Calculations on the solution-phase equilibrium [Sc(C5H7O2)(H2O)5]²⁺ ⇌ [Sc(C5H7O2)(OH)(H2O)3]⁺ + H⁺ + H2O (solvent: water) (ligand, in any protonation state: acetylacetonate) with ωB97M-V/SMD//B3LYP-D4 with 12 explicit outer waters (remark: this method missed its lab check; the method's mean absolute error on like measurements is 1.6 log units) yield a pK_a at 25 °C of 2.4 and a standard Gibbs free energy of reaction at 25 °C of 13.4 kJ mol⁻¹.